We ran WC on ordered Ta1.5Nb1.5Zn (space group R32, #155) (1 + 1 superlattice) (remark: doubtful: it includes the strain energy of another functional's geometry) and found that its formation energy is 0.03 eV/atom.
We ran PET-OMAD-S (machine-learned potential) on Hf2C (space group Fd-3m, #227) and found that its formation energy is -0.71 eV/atom.
We ran SOGGA11 on Ca2Pd2In (space group Immm) (remark: doubtful: it includes the strain energy of another functional's geometry) and found that its formation energy is -0.66 eV/atom.
We ran GGA-PBEsol on CrVB2 (space group Amm2, #38) (1 + 1 superlattice) and found that its formation energy is -0.74 eV/atom.
When Hg2CuBSe2S2 (space group C2, #5) (1 + 1 superlattice) is calculated with r2SCAN meta-GGA, the formation energy is -0.26 eV/atom.
We ran PET-OMat-S (machine-learned potential) on MnMgSe2 (space group P4/mmm, #123) (1 + 1 superlattice) (remark: not the ground state) and found that its formation energy is -0.80 eV/atom.
We ran r2SCAN meta-GGA on Ir6MoMn (space group P-3m1, #164) (2 + 2 superlattice) and found that its formation energy is -0.29 eV/atom.
When tungsten diboride (space group R-3m, #166) is calculated with r2SCAN meta-GGA, the formation energy is -0.33 eV/atom.
We ran MACE-MPA-0 (machine-learned potential) on KRbInCuCl6 (space group F-43m) (1 + 1 superlattice) and found that its formation energy is -1.43 eV/atom.
We ran MACE-MPA-0 (machine-learned potential) on Ni2Pt4CoMnFe4 (space group P4mm, #99) (1 + 1 superlattice) and found that its formation energy is -0.13 eV/atom.
When Co2Fe4SiGe (space group P-4m2, #115) (1 + 1 superlattice) is calculated with WC, the formation energy is -0.29 eV/atom.
We ran PET-MAD-S 1.6+D3(BJ) (machine-learned potential) on ZnMgSr2P2F2 (space group P21/m, #11) (2 + 2 superlattice) and found that its formation energy is -2.26 eV/atom.
We ran mBEEF on Ti2LiNaS4 (space group P21/m, #11) (2 + 2 superlattice) (remark: doubtful: it includes the strain energy of another functional's geometry) and found that its formation energy is -1.50 eV/atom.
When copper indium diselenide (space group P-4m2, #115) is calculated with HSE06 hybrid DFT, the formation energy is -0.59 eV/atom. Experiment gives CuInSe2 (I-42d) a formation enthalpy of -200 kJ/mol.
We ran SOGGA on Al2Co2Ru2NbTa (space group P-4m2, #115) (1 + 1 superlattice) and found that its formation energy is -0.49 eV/atom.
We ran r2SCAN+D3(BJ) on VHfTe4 (space group P-3m1, #164) (1 + 1 superlattice) and found that its formation energy is -0.68 eV/atom.